Relaxed structures from a DFT study of interstitial H in amorphous In-Hf-Zn oxide (In:Hf:Zn = 3:1:2)

They can include metastable forms and reference structures, such as a clean host or a free molecule. Learned potentials proposed many of the starting structures, and made any amorphous part.

A periodic cell (Hf10In30O85Zn20), relaxed in r2SCAN:
145
Lattice="12.2033 0 0 0 12.2033 0 0 0 12.2033" pbc="T T T"
O 6.537 8.407 0.38
O 11.559 10.832 0.47
O 8.122 1.472 0.551
In 10.077 5.5 0.621
Zn 3.073 2.214 0.74
O 2.998 5.266 0.936
O 2.136 11.903 1.081
O 1.415 8.441 1.188
In 11.993 2.877 1.301
Hf 1.015 6.086 1.331
O 8.237 6.288 1.312
In 6.541 0.39 1.477
O 5.195 2.05 1.495
Zn 8.626 2.984 1.511
In 5.005 9.128 1.458
O 7.798 10.763 1.475
In 8.27 8.484 1.602
O 5.736 5.693 1.717
O 11.368 6.957 1.661
In 11.68 9.132 1.753
O 10.242 3.885 1.979
O 5.133 11.038 2.295
O 12.025 1.198 2.558
O 2.591 2.217 2.594
O 0.524 4.489 2.559
Hf 3.987 5.858 2.672
O 7.509 3.755 2.829
O 9.84 9.241 2.821
O 4.096 7.959 2.86
Zn 2.228 8.795 2.914
In 2.018 0.236 3.075
O 2.018 6.56 3.122
Hf 7.295 5.76 3.241
In 8.736 11.202 3.229
Zn 4.463 2.254 3.334
O 7.465 0.851 3.355
O 7.306 7.859 3.397
Zn 1.804 3.605 3.767
O 0.242 8.837 3.804
O 3.649 4.288 3.938
O 2.886 10.361 3.866
In 10.833 4.401 4.147
O 9.251 5.936 4.062
O 5.441 6.04 4.24
In 10.457 7.71 4.232
O 3.857 0.533 4.324
O 9.744 2.467 4.315
Hf 4.903 10.997 4.288
Hf 11.39 1.138 4.462
Hf 7.637 2.507 4.455
O 7.201 10.675 4.546
O 10.148 11.736 4.577
O 0.278 2.993 4.818
Zn 1.128 7.176 4.756
O 0.89 12.197 4.795
O 5.539 2.544 4.986
Zn 4.068 7.65 5.1
O 7.143 4.504 5.243
O 11.728 6.258 5.175
In 7.256 8.683 5.326
O 5.082 9.234 5.396
Hf 5.038 4.481 5.543
In 1.606 10.372 5.617
O 9.448 8.725 5.769
O 2.256 8.283 5.909
Zn 10.432 10.45 6.056
O 5.566 11.88 6.127
O 3.873 6.131 6.339
O 8.06 1.778 6.361
O 3.008 2.896 6.434
O 10.225 4.274 6.354
In 7.694 11.847 6.412
In 4.056 1.089 6.467
O 11.413 1.324 6.656
In 8.4 5.346 6.665
O 7.152 7.049 6.74
O 12.15 10.082 6.799
Zn 9.865 2.474 6.924
In 0.869 2.627 6.873
O 3.061 11.217 6.981
O 1.144 4.655 7.24
In 11.568 5.699 7.305
O 7.284 9.785 7.252
In 5.156 10.169 7.416
O 9.513 11.457 7.44
Zn 5.453 6.62 7.613
O 5.253 4.508 7.705
Zn 8.869 8.267 7.665
In 2.543 7.665 7.91
In 3.07 4.4 8.014
O 9.645 6.469 7.99
O 4.678 8.277 8.278
Zn 10.924 0.354 8.376
Zn 7.763 2.034 8.378
O 7.949 4.073 8.36
O 0.363 7.303 8.353
O 7.147 0.149 8.481
O 4.218 1.418 8.528
In 12.076 9.4 8.712
O 0.931 1.97 8.914
Zn 8.295 10.738 8.93
Zn 2.707 11.118 8.89
O 9.689 1.879 9.013
O 3.204 6.162 9.125
O 9.831 9.192 9.22
O 2.048 9.272 9.256
Zn 6.261 4.166 9.408
O 11.402 4.753 9.372
O 4.675 10.807 9.402
In 9.222 5.051 9.75
O 11.673 11.357 9.716
In 5.624 0.539 9.815
Zn 2.734 1.75 9.768
O 2.552 3.861 10.098
O 7.237 9.457 10.143
O 7.454 6.314 10.228
O 6.884 2.272 10.309
In 12.007 6.607 10.342
In 5.234 8.891 10.304
In 0.373 3.346 10.426
Zn 8.607 7.951 10.489
O 2.173 11.94 10.539
O 12.034 8.777 10.836
O 9.023 11.75 10.828
Hf 9.165 1.734 11.018
O 10.052 6.571 11.012
Hf 10.469 10.295 11.049
O 5.289 4.504 11.117
Hf 3.402 5.516 11.057
O 4.611 7.116 11.238
O 4.048 1.576 11.319
O 1.63 6.677 11.418
In 1.901 8.832 11.373
O 9.155 3.781 11.481
O 11.081 1.682 11.662
Zn 7.553 10.598 11.721
In 0.542 0.224 11.824
O 5.886 11.768 11.775
Zn 5.644 2.737 11.894
O 3.813 9.603 11.94
In 6.463 6.233 12.047
In 3.743 11.719 11.976
O 1.303 2.265 12.104
O 12.143 4.781 12.149
O 9.317 9.026 12.074

A periodic cell (HHf10In30O85Zn20, charge -1), relaxed in r2SCAN:
146
Lattice="12.2033 0 0 0 12.2033 0 0 0 12.2033" pbc="T T T"
H 7.164 4.096 0.353
O 6.575 8.341 0.387
O 11.522 10.81 0.484
In 10.11 5.519 0.621
O 8.321 1.399 0.681
Zn 3.191 2.169 0.702
O 3.007 5.322 0.954
O 1.394 8.519 1.188
O 2.213 11.875 1.247
In 11.96 2.921 1.29
Zn 8.413 3.219 1.299
Hf 1.029 6.145 1.307
In 6.589 0.398 1.439
O 5.189 2.046 1.392
O 8.276 6.296 1.369
In 5.109 9.066 1.543
O 7.793 10.726 1.493
O 11.364 6.981 1.639
In 8.298 8.461 1.605
O 5.712 5.789 1.786
In 11.652 9.136 1.781
O 10.182 3.89 1.958
O 5.137 11.018 2.308
O 12.063 1.199 2.529
O 0.493 4.522 2.548
O 2.661 2.26 2.589
Hf 3.948 5.906 2.713
O 7.493 3.788 2.893
O 4.059 8.01 2.945
Zn 2.209 8.905 2.901
O 9.816 9.235 2.85
O 1.985 6.604 3.107
In 2.068 0.315 3.176
In 8.707 11.217 3.236
Zn 4.515 2.268 3.298
Hf 7.277 5.787 3.291
O 7.369 0.841 3.389
O 7.255 7.902 3.408
Zn 1.79 3.63 3.724
O 0.202 8.848 3.802
O 2.878 10.41 3.944
O 3.608 4.347 3.964
In 10.81 4.405 4.12
O 9.229 5.957 4.106
O 9.74 2.451 4.308
O 5.426 6.072 4.289
In 10.442 7.72 4.27
Hf 4.917 11.02 4.301
O 3.897 0.567 4.355
Hf 11.384 1.16 4.439
Hf 7.64 2.509 4.451
O 10.183 11.73 4.518
O 7.191 10.695 4.576
Zn 1.099 7.231 4.738
O 0.278 2.996 4.794
O 0.915 0.082 4.876
O 5.528 2.589 4.956
Zn 4.011 7.727 5.082
O 11.725 6.255 5.172
O 7.12 4.519 5.274
In 7.221 8.711 5.353
O 5.055 9.281 5.448
Hf 5.011 4.502 5.548
In 1.621 10.45 5.703
O 9.409 8.722 5.789
O 2.217 8.345 5.898
Zn 10.394 10.454 6.015
O 5.529 11.887 6.163
O 10.2 4.24 6.34
O 3.802 6.208 6.334
O 8.02 1.793 6.383
O 3.033 2.923 6.439
In 4.083 1.131 6.516
In 7.639 11.872 6.45
O 11.39 1.327 6.647
In 8.382 5.316 6.685
O 12.103 10.028 6.733
O 7.173 7.069 6.771
In 0.891 2.564 6.851
Zn 9.828 2.453 6.972
O 3.005 11.334 7.118
O 1.125 4.594 7.21
In 11.558 5.64 7.288
O 7.217 9.803 7.272
O 9.462 11.436 7.398
Zn 5.417 6.711 7.537
In 5.11 10.223 7.497
O 5.233 4.616 7.665
Zn 8.837 8.205 7.666
In 2.517 7.653 7.869
In 3.043 4.439 8.006
O 9.639 6.4 8.002
Zn 10.868 0.303 8.334
O 0.328 7.235 8.328
O 4.646 8.307 8.305
O 7.907 4.035 8.387
O 7.095 0.12 8.523
O 4.39 1.576 8.532
Zn 7.704 2.022 8.464
In 12.007 9.315 8.641
O 1.058 1.867 8.897
Zn 8.257 10.689 8.925
O 9.686 1.837 9.002
Zn 2.602 11.095 9.03
O 3.143 6.178 9.13
O 9.759 9.13 9.186
O 1.973 9.223 9.156
Zn 6.269 4.521 9.376
O 11.444 4.676 9.365
O 4.592 10.827 9.494
O 11.6 11.243 9.577
Zn 2.868 1.924 9.689
In 9.284 4.949 9.744
In 5.616 0.552 9.931
O 2.464 3.882 10.087
O 7.205 9.381 10.139
O 7.444 6.158 10.232
In 12.047 6.548 10.347
In 0.341 3.205 10.432
In 5.206 8.851 10.354
O 7.056 2.096 10.478
Zn 8.599 7.888 10.475
O 11.973 8.729 10.793
O 9.021 11.689 10.811
O 1.953 11.265 10.89
O 5.133 4.405 10.954
O 10.049 6.524 10.979
Hf 10.501 10.268 11.016
Hf 9.179 1.642 11.051
Hf 3.371 5.535 11.054
O 3.896 1.302 11.231
O 4.71 7.009 11.203
O 9.371 3.68 11.428
O 1.64 6.764 11.441
In 1.812 9.04 11.355
O 11.19 1.615 11.614
Zn 7.574 10.514 11.725
O 5.913 11.692 11.825
Zn 6.032 2.981 12.003
O 9.3 9.008 12.039
O 3.874 9.46 12.03
In 0.602 0.216 12.116
O 12.175 4.806 12.138
In 6.496 6.114 12.098
In 3.758 11.562 12.071
O 1.361 2.264 12.177

A periodic cell (HHf10In30O85Zn20, charge -1), relaxed in HSE06:
146
Lattice="12.2033 0 0 0 12.2033 0 0 0 12.2033" pbc="T T T"
H 7.177 4.11 0.349
O 6.567 8.337 0.428
O 11.541 10.795 0.48
In 10.125 5.534 0.638
O 8.306 1.401 0.669
Zn 3.179 2.119 0.719
O 3.026 5.368 0.94
O 1.393 8.543 1.181
O 2.252 11.949 1.236
In 11.98 2.943 1.293
Zn 8.442 3.215 1.302
Hf 1.044 6.148 1.3
In 6.59 0.395 1.437
O 5.194 2.029 1.389
O 8.287 6.309 1.359
In 5.085 9.095 1.52
O 7.797 10.735 1.508
O 11.386 6.989 1.607
In 8.293 8.47 1.616
O 5.731 5.78 1.78
In 11.651 9.128 1.787
O 10.209 3.9 1.954
O 5.151 11.009 2.33
O 12.064 1.22 2.514
O 0.526 4.534 2.535
O 2.668 2.254 2.612
Hf 3.972 5.918 2.707
O 9.821 9.225 2.844
O 7.517 3.787 2.897
O 4.084 8.016 2.933
Zn 2.209 8.872 2.909
O 2.004 6.629 3.106
In 2.095 0.31 3.185
Zn 4.522 2.267 3.295
Hf 7.306 5.79 3.273
In 8.693 11.22 3.251
O 7.382 0.843 3.38
O 7.308 7.893 3.443
Zn 1.797 3.635 3.729
O 0.185 8.821 3.797
O 3.617 4.368 3.965
O 2.875 10.397 3.95
In 10.8 4.4 4.142
O 9.268 5.948 4.055
O 9.747 2.453 4.323
O 5.455 6.067 4.266
In 10.43 7.715 4.271
Hf 4.917 11.012 4.315
O 3.9 0.558 4.374
Hf 11.398 1.162 4.422
Hf 7.642 2.51 4.449
O 10.2 11.729 4.483
O 7.194 10.704 4.601
Zn 1.083 7.216 4.742
O 0.909 0.058 4.841
O 0.269 3.004 4.794
O 5.541 2.613 4.93
Zn 3.999 7.742 5.084
O 11.708 6.255 5.189
O 7.148 4.527 5.278
In 7.226 8.713 5.367
Hf 5.037 4.521 5.529
O 5.064 9.278 5.455
In 1.613 10.443 5.7
O 9.411 8.719 5.787
O 2.207 8.335 5.91
Zn 10.398 10.462 5.996
O 5.511 11.882 6.181
O 3.822 6.204 6.308
O 8.008 1.781 6.383
O 10.184 4.247 6.354
In 4.039 1.097 6.538
O 2.996 2.884 6.471
In 7.617 11.87 6.47
O 11.401 1.326 6.64
In 8.363 5.297 6.731
O 12.103 10.023 6.729
O 7.176 7.064 6.778
Zn 9.825 2.438 6.939
In 0.872 2.577 6.869
O 2.981 11.328 7.112
O 1.113 4.601 7.205
In 11.546 5.638 7.298
O 7.2 9.801 7.275
O 9.445 11.428 7.375
Zn 5.403 6.725 7.532
In 5.11 10.223 7.501
O 5.227 4.621 7.658
Zn 8.851 8.188 7.657
In 2.499 7.672 7.881
In 3.036 4.461 7.974
O 9.635 6.383 8.014
Zn 10.839 0.291 8.326
O 0.312 7.235 8.333
O 4.625 8.324 8.297
O 7.908 4.036 8.417
O 7.087 0.104 8.534
O 4.387 1.541 8.534
Zn 7.708 2.01 8.473
In 11.988 9.309 8.632
O 1.056 1.895 8.909
Zn 8.247 10.671 8.927
O 9.676 1.822 8.998
Zn 2.59 11.082 9.032
O 3.148 6.188 9.102
O 9.741 9.121 9.188
O 1.948 9.223 9.162
Zn 6.26 4.521 9.382
O 11.447 4.68 9.378
O 4.579 10.827 9.489
O 11.58 11.218 9.555
Zn 2.882 1.959 9.687
In 9.288 4.946 9.768
In 5.615 0.547 9.937
O 2.472 3.908 10.063
O 7.181 9.374 10.154
O 7.456 6.156 10.255
In 12.043 6.548 10.348
In 5.192 8.858 10.34
In 0.352 3.216 10.436
O 7.046 2.084 10.473
Zn 8.597 7.885 10.492
O 11.961 8.722 10.78
O 9.024 11.677 10.813
O 1.923 11.259 10.904
O 5.129 4.416 10.963
Hf 3.377 5.553 11.036
O 10.06 6.511 10.993
Hf 10.504 10.261 11.017
Hf 9.188 1.635 11.052
O 3.89 1.29 11.224
O 4.725 7.019 11.176
O 9.378 3.665 11.425
O 1.638 6.773 11.424
In 1.783 9.048 11.354
O 11.193 1.598 11.611
Zn 7.575 10.513 11.732
O 5.897 11.685 11.833
Zn 6.039 2.984 12.007
O 9.286 9.018 12.043
O 3.861 9.464 12.011
In 3.744 11.557 12.03
In 0.596 0.226 12.142
O 12.187 4.808 12.136
In 6.494 6.128 12.1
O 1.352 2.272 12.174

A periodic cell (HHf10In30O85Zn20, charge +1), relaxed in r2SCAN:
146
Lattice="12.2033 0 0 0 12.2033 0 0 0 12.2033" pbc="T T T"
O 6.528 8.23 0.465
O 11.544 10.843 0.479
In 10.061 5.418 0.582
O 8.405 1.351 0.79
Zn 3.123 2.088 0.795
O 3.032 5.413 0.926
O 1.391 8.545 1.162
O 2.266 12.08 1.186
In 12.151 2.969 1.346
Hf 1.014 6.186 1.279
O 8.209 6.205 1.302
In 6.565 0.46 1.447
O 5.195 2.161 1.419
In 5.128 9.203 1.514
O 7.676 10.678 1.506
H 5.787 4.325 1.589
O 5.71 5.299 1.627
O 11.338 6.97 1.592
In 8.301 8.42 1.584
In 11.635 9.132 1.75
Zn 8.963 2.659 2.005
O 10.372 3.931 2.038
O 5.08 11.127 2.288
O 12.063 1.213 2.535
O 0.656 4.58 2.538
O 2.619 2.284 2.662
Hf 3.905 5.928 2.707
O 7.541 3.705 2.837
O 9.804 9.241 2.818
O 4.157 8.003 2.886
Zn 2.231 8.89 2.868
O 2.019 6.696 3.099
In 2.043 0.297 3.177
In 8.681 11.183 3.205
Zn 4.463 2.258 3.338
Hf 7.427 5.708 3.265
O 7.306 0.837 3.412
O 7.333 7.818 3.393
Zn 1.794 3.649 3.84
O 0.178 8.841 3.785
O 2.873 10.399 3.91
O 3.567 4.43 3.997
O 9.676 2.414 4.137
O 9.288 5.935 4.087
O 5.529 5.984 4.077
In 10.857 4.417 4.182
In 10.458 7.744 4.259
Hf 4.935 11.06 4.293
O 3.866 0.572 4.373
Hf 11.355 1.143 4.438
Hf 7.554 2.496 4.521
O 10.132 11.733 4.505
O 7.172 10.676 4.552
Zn 1.088 7.249 4.739
O 0.226 3.003 4.797
O 0.871 0.054 4.855
O 5.485 2.638 4.955
Zn 3.957 7.821 5.032
O 11.731 6.262 5.18
O 7.174 4.514 5.251
In 7.22 8.687 5.315
O 5.061 9.309 5.41
Hf 5.054 4.597 5.494
In 1.604 10.444 5.681
O 9.402 8.729 5.766
O 2.201 8.353 5.909
Zn 10.4 10.459 5.998
O 3.906 6.27 6.199
O 5.547 11.923 6.153
O 10.197 4.231 6.338
O 8.056 1.788 6.381
O 2.948 2.866 6.449
In 7.666 11.852 6.429
In 4.04 1.114 6.53
O 11.357 1.335 6.641
In 8.388 5.322 6.698
O 7.158 7.054 6.728
O 12.098 10.031 6.732
In 0.844 2.568 6.884
Zn 9.829 2.48 7.059
O 3.007 11.329 7.085
O 1.121 4.608 7.2
In 11.562 5.665 7.297
O 7.217 9.791 7.261
In 5.105 10.227 7.448
O 9.475 11.427 7.397
Zn 5.402 6.755 7.512
O 5.22 4.64 7.632
Zn 8.836 8.229 7.641
In 2.488 7.688 7.885
In 3.044 4.411 7.977
O 9.639 6.424 7.988
O 0.318 7.265 8.339
O 4.621 8.338 8.276
Zn 10.829 0.315 8.361
O 7.902 4.03 8.384
O 7.144 0.126 8.493
O 4.381 1.554 8.545
Zn 7.711 2.027 8.492
In 11.987 9.348 8.646
O 1.05 1.899 8.937
Zn 8.263 10.681 8.919
O 9.683 1.872 9.05
Zn 2.587 11.126 8.99
O 3.172 6.176 9.06
O 9.745 9.157 9.189
O 1.962 9.262 9.164
Zn 6.268 4.612 9.327
O 11.429 4.706 9.365
O 4.584 10.837 9.459
O 11.606 11.279 9.601
Zn 2.869 1.941 9.704
In 9.275 4.98 9.73
In 5.646 0.478 9.854
O 2.539 3.902 10.081
O 7.44 6.214 10.155
O 7.192 9.422 10.191
In 5.19 8.888 10.311
In 0.327 3.246 10.438
In 12.014 6.591 10.353
O 7.034 2.05 10.522
Zn 8.618 7.928 10.463
O 11.964 8.762 10.8
O 9.026 11.745 10.84
O 1.981 11.349 10.855
O 5.269 4.481 11.031
Hf 3.351 5.582 11.019
O 10.026 6.541 10.99
Hf 10.491 10.311 11.028
Hf 9.151 1.732 11.121
O 4.697 7.043 11.135
O 3.992 1.426 11.256
In 1.807 9.08 11.338
O 1.648 6.783 11.394
O 9.223 3.768 11.465
O 11.177 1.715 11.626
Zn 5.598 2.708 11.726
Zn 7.605 10.591 11.734
O 5.909 11.745 11.822
In 0.571 0.26 12.048
In 6.482 6.181 12.001
O 9.29 9.041 12.049
O 3.877 9.508 12.006
In 3.768 11.611 12.022
O 1.391 2.286 12.129
O 12.185 4.819 12.125

A periodic cell (HHf10In30O85Zn20, charge +1), relaxed in HSE06:
146
Lattice="12.2033 0 0 0 12.2033 0 0 0 12.2033" pbc="T T T"
O 6.508 8.221 0.521
O 11.558 10.823 0.474
In 10.073 5.423 0.588
O 8.402 1.366 0.784
Zn 3.118 2.062 0.808
O 3.06 5.461 0.905
O 1.387 8.563 1.153
O 2.296 12.1 1.194
In 12.164 2.986 1.346
Hf 1.031 6.185 1.261
O 8.22 6.218 1.297
In 6.576 0.457 1.446
O 5.206 2.143 1.417
In 5.081 9.21 1.497
O 7.7 10.7 1.517
H 5.812 4.333 1.587
O 5.723 5.301 1.613
O 11.357 6.966 1.551
In 8.288 8.436 1.597
In 11.627 9.11 1.746
Zn 8.975 2.671 2.003
O 10.397 3.941 2.043
O 5.102 11.104 2.308
O 12.065 1.226 2.511
O 0.718 4.576 2.493
O 2.634 2.266 2.682
Hf 3.917 5.935 2.702
O 7.553 3.709 2.844
O 9.806 9.226 2.813
O 4.159 8.006 2.885
Zn 2.212 8.873 2.876
O 2.029 6.704 3.096
In 2.081 0.286 3.188
In 8.678 11.185 3.221
Zn 4.48 2.254 3.337
Hf 7.452 5.718 3.251
O 7.319 0.843 3.406
O 7.376 7.819 3.43
Zn 1.802 3.648 3.831
O 0.158 8.807 3.771
O 2.872 10.389 3.923
O 3.579 4.44 3.995
O 5.55 5.977 4.047
O 9.682 2.416 4.143
O 9.316 5.932 4.052
In 10.828 4.404 4.213
In 10.446 7.739 4.264
Hf 4.946 11.053 4.305
O 3.88 0.562 4.387
Hf 11.376 1.147 4.415
Hf 7.557 2.499 4.521
O 10.161 11.732 4.469
O 7.184 10.688 4.579
Zn 1.073 7.231 4.738
O 0.876 0.04 4.826
O 0.219 3.016 4.788
O 5.499 2.659 4.944
Zn 3.939 7.847 5.031
O 11.713 6.256 5.194
O 7.195 4.526 5.253
In 7.229 8.694 5.332
O 5.073 9.31 5.418
Hf 5.075 4.616 5.476
In 1.603 10.446 5.688
O 9.406 8.73 5.767
O 2.186 8.347 5.919
Zn 10.406 10.47 5.984
O 3.931 6.277 6.166
O 5.534 11.921 6.171
O 8.043 1.781 6.383
O 10.178 4.232 6.351
In 4.014 1.092 6.548
O 2.924 2.835 6.484
In 7.645 11.855 6.452
O 11.37 1.338 6.63
In 8.368 5.307 6.736
O 7.164 7.054 6.738
O 12.102 10.029 6.729
In 0.831 2.578 6.896
Zn 9.825 2.463 7.039
O 2.992 11.323 7.085
O 1.113 4.611 7.19
In 11.554 5.659 7.304
O 7.197 9.794 7.267
O 9.459 11.423 7.376
Zn 5.385 6.777 7.498
In 5.1 10.233 7.45
O 5.208 4.654 7.627
Zn 8.851 8.207 7.633
In 2.465 7.711 7.896
In 3.035 4.429 7.956
O 9.637 6.404 7.995
O 0.301 7.266 8.341
O 4.597 8.359 8.268
Zn 10.805 0.305 8.355
O 7.901 4.034 8.41
O 7.137 0.114 8.508
Zn 7.713 2.019 8.504
O 4.374 1.517 8.551
In 11.967 9.34 8.637
O 1.049 1.928 8.943
Zn 8.249 10.659 8.918
O 9.675 1.864 9.044
O 3.164 6.19 9.032
Zn 2.576 11.117 8.999
O 9.724 9.146 9.19
O 1.935 9.267 9.172
Zn 6.262 4.623 9.333
O 11.433 4.705 9.37
O 4.574 10.842 9.458
O 11.583 11.25 9.577
Zn 2.878 1.97 9.705
In 9.282 4.974 9.748
In 5.646 0.474 9.862
O 2.548 3.925 10.061
O 7.454 6.205 10.184
O 7.167 9.413 10.21
In 5.173 8.902 10.295
In 0.325 3.243 10.444
In 12.013 6.587 10.351
O 7.031 2.039 10.522
Zn 8.618 7.922 10.479
O 11.951 8.754 10.788
O 9.031 11.736 10.846
O 1.954 11.347 10.876
O 5.263 4.49 11.034
Hf 3.358 5.6 10.997
O 10.039 6.527 10.995
Hf 10.492 10.303 11.027
Hf 9.16 1.725 11.124
O 4.715 7.055 11.1
O 3.989 1.423 11.258
In 1.776 9.095 11.338
O 1.646 6.791 11.375
O 9.245 3.76 11.467
O 11.184 1.696 11.614
Zn 5.594 2.71 11.725
Zn 7.605 10.591 11.74
O 5.894 11.743 11.832
In 6.473 6.2 12.003
O 3.861 9.515 11.988
In 3.756 11.613 11.994
In 0.568 0.265 12.1
O 1.385 2.284 12.134
O 12.195 4.813 12.111
O 9.274 9.046 12.053

A periodic cell (HHf10In30O85Zn20, charge +1), relaxed in r2SCAN:
146
Lattice="12.2033 0 0 0 12.2033 0 0 0 12.2033" pbc="T T T"
O 6.556 8.375 0.381
O 11.534 10.873 0.486
In 10.029 5.4 0.598
O 8.252 1.721 0.821
Zn 3.028 1.988 0.797
H 7.812 2.59 0.873
O 2.993 5.399 0.908
O 2.215 12.087 1.099
O 1.383 8.567 1.168
Hf 1.007 6.203 1.304
O 8.225 6.25 1.296
O 5.08 2.029 1.438
In 12.178 3.019 1.369
In 6.482 0.397 1.509
In 5.07 9.124 1.495
O 7.768 10.839 1.471
O 11.327 6.992 1.632
In 8.287 8.416 1.592
O 5.714 5.637 1.698
In 11.643 9.16 1.771
O 10.366 3.973 2.091
Zn 9.427 2.299 2.32
O 5.096 11.042 2.317
O 11.381 1.378 2.459
O 0.685 4.596 2.558
O 2.428 2.186 2.658
Hf 3.974 5.894 2.654
O 7.586 3.69 2.834
O 9.791 9.261 2.821
O 4.131 7.988 2.901
Zn 2.23 8.817 2.89
In 2.198 0.127 3.129
O 2.019 6.7 3.105
Hf 7.301 5.673 3.195
In 8.695 11.16 3.243
Zn 4.368 2.327 3.312
O 7.416 0.843 3.371
O 7.282 7.84 3.369
O 0.162 8.862 3.823
Zn 1.786 3.64 3.86
O 3.622 4.304 3.901
O 2.881 10.357 3.906
O 9.195 5.952 4.127
In 10.803 4.45 4.213
O 5.458 6.017 4.196
In 10.412 7.724 4.235
O 3.916 0.545 4.327
O 9.635 2.474 4.33
Hf 4.959 10.993 4.324
Hf 11.339 1.118 4.466
Hf 7.491 2.53 4.489
O 7.145 10.664 4.549
O 10.052 11.763 4.621
O 0.8 12.171 4.628
Zn 1.068 7.218 4.732
O 0.204 2.977 4.789
O 5.444 2.58 4.986
Zn 3.967 7.729 5.041
O 11.694 6.269 5.181
O 7.098 4.494 5.271
In 7.21 8.655 5.302
O 5.044 9.251 5.434
Hf 5.004 4.547 5.525
In 1.558 10.405 5.637
O 9.394 8.728 5.77
O 2.184 8.336 5.896
Zn 10.372 10.436 6.052
O 3.802 6.191 6.249
O 5.545 11.899 6.163
O 7.987 1.799 6.387
O 2.937 2.901 6.428
O 10.188 4.266 6.375
In 7.672 11.868 6.429
In 4.052 1.136 6.479
In 8.364 5.36 6.647
O 11.362 1.34 6.654
O 7.112 7.065 6.74
O 12.098 10.162 6.801
Zn 9.783 2.474 6.95
In 0.822 2.62 6.889
O 2.974 11.341 7.01
O 1.087 4.652 7.186
O 7.236 9.798 7.246
In 11.525 5.711 7.315
O 9.469 11.45 7.442
Zn 5.364 6.726 7.523
In 5.121 10.211 7.451
O 5.193 4.631 7.668
Zn 8.793 8.268 7.662
In 2.453 7.705 7.88
In 3.012 4.48 7.958
O 9.59 6.469 7.986
O 0.275 7.317 8.344
O 4.609 8.333 8.273
Zn 10.854 0.342 8.35
Zn 7.629 2.092 8.421
O 7.867 4.083 8.372
O 7.138 0.157 8.504
O 4.348 1.535 8.508
In 11.976 9.408 8.691
O 1.008 1.93 8.931
Zn 8.242 10.71 8.918
Zn 2.601 11.129 8.914
O 9.627 1.908 8.983
O 3.129 6.216 9.084
O 9.745 9.213 9.216
O 1.947 9.28 9.157
Zn 6.248 4.607 9.371
O 11.404 4.763 9.369
O 4.585 10.846 9.444
Zn 2.849 1.977 9.654
In 9.234 5.047 9.715
O 11.589 11.372 9.689
In 5.629 0.517 9.849
O 2.497 3.925 10.067
O 7.185 9.453 10.143
O 7.395 6.248 10.197
In 5.187 8.884 10.305
In 0.307 3.305 10.432
In 11.979 6.64 10.367
O 6.973 2.111 10.525
Zn 8.587 7.948 10.483
O 11.946 8.815 10.817
O 1.989 11.367 10.768
O 8.992 11.826 10.942
Hf 9.155 1.784 10.953
Hf 3.329 5.593 11.032
O 10.002 6.57 11.013
O 5.218 4.496 11.051
Hf 10.432 10.348 11.071
O 3.945 1.445 11.22
O 4.66 7.072 11.163
In 1.798 9.076 11.335
O 9.206 3.791 11.415
O 1.608 6.802 11.405
O 11.124 1.719 11.49
Zn 7.537 10.57 11.735
In 0.502 0.256 11.811
Zn 5.484 2.735 11.781
O 5.882 11.766 11.821
O 3.847 9.516 11.986
In 3.745 11.611 11.951
O 1.313 2.266 12.116
O 12.155 4.818 12.149
In 6.44 6.207 12.053
O 9.258 9.064 12.061
